1. BaTiTeO<sub>6</sub> (No. 163): r²SCAN density 4.98 g/cm^3, energy above the convex hull of competing phases -45 meV/atom, cohesive energy 5.35 eV per atom